DFT results

Formula & Symmetry & System & experiment & Method & Result \\
\hline
PbFCl-type zirconium oxysulfide & - & -3% [110] uniaxial strain & - & PET-OMAD-S (machine-learned potential) & lowest optical phonon at the zone centre (negative if imaginary) 160.6 cm⁻¹ \\
fluorite calcium fluoride & - & - & - & DFT-PBE & lowest optical phonon at the zone centre (negative if imaginary) 229.7 cm⁻¹ \\
ordered Ti0.5Zr0.5O2 & I-4m2, tetragonal & in the HfZrO4 lattice & - & DFT-PBE & lowest optical phonon at the zone centre (negative if imaginary) -279.1 cm⁻¹; mean electronic relative permittivity 5.734 \\
Co3Cu3FeMo & P-4m2, tetragonal & - & - & EAM (force field) & lowest optical phonon at the zone centre (negative if imaginary) 119.0 cm⁻¹ \\
NbO6RuSr2 & I4/m, tetragonal & - & - & MACE-MPA-0 (machine-learned potential) & lowest optical phonon at the zone centre (negative if imaginary) -45.02 cm⁻¹ \\
ordered KCl0.5Br0.5 & R-3m, rhombohedral & -3% (0001) biaxial strain & - & DFT-PBEsol & lowest optical phonon at the zone centre (negative if imaginary) 88.80 cm⁻¹; mean electronic relative permittivity 2.547 \\
ordered AgSbSe1.75S0.25 & R3m, rhombohedral & - & - & SevenNet-l3i5 (machine-learned potential) & lowest optical phonon at the zone centre (negative if imaginary) -29.23 cm⁻¹ \\
ordered Cd0.5Zn0.5Se0.5Te0.5 & P3m1, trigonal & - & - & DFT-r2SCAN & lowest optical phonon at the zone centre (negative if imaginary) 35.71 cm⁻¹ \\
sodium thioarsenite & R3c, rhombohedral & - & - & SevenNet-0 (machine-learned potential) & lowest optical phonon at the zone centre (negative if imaginary) 60.42 cm⁻¹ \\
KNbO8Rb2 & I-42m, tetragonal & - & - & DFT-PBEsol & lowest optical phonon at the zone centre (negative if imaginary) 40.70 cm⁻¹ \\
ordered Ga0.5Al0.5P & Pmc21, orthorhombic & - & - & DFT-PBEsol & lowest optical phonon at the zone centre (negative if imaginary) 73.61 cm⁻¹; mean electronic relative permittivity 9.412; long-wavelength refractive index (mean over directions) 3.068 \\
CsNaF2 & R-3m & +1.5% biaxial strain in the (0001) plane, other dimensions held & - & DFT-PBE & lowest optical phonon at the zone centre (negative if imaginary) 56.83 cm⁻¹; mean electronic relative permittivity 2.207; long-wavelength refractive index (mean over directions) 1.486; birefringence (extraordinary less ordinary index) -0.024 \\
NaNbS2 & P63/mmc, hexagonal & under biaxial strain of -2.25% in the (0001) plane, other dimensions fixed & - & PET-MAD-S 1.6 (machine-learned potential) & lowest optical phonon at the zone centre (negative if imaginary) 60.57 cm⁻¹ \\
lanthanum hexaboride & Pm-3m, cubic & in the EuB6 lattice & - & DFT-PBEsol & lowest optical phonon at the zone centre (negative if imaginary) 187.4 cm⁻¹ \\
tantala & Cmmm, orthorhombic & at p = 2.5 GPa & Ta2O5 (phase not stated) at ambient pressure: electronic permittivity 4.84 (refractive index squared) & DFT-PBEsol & lowest optical phonon at the zone centre (negative if imaginary) 17.61 cm⁻¹; mean electronic relative permittivity 5.470 \\
Ni2OSe & P4/mmm, tetragonal & - & - & CHGNet 0.3.0 (machine-learned potential) & lowest optical phonon at the zone centre (negative if imaginary) -178.6 cm⁻¹ \\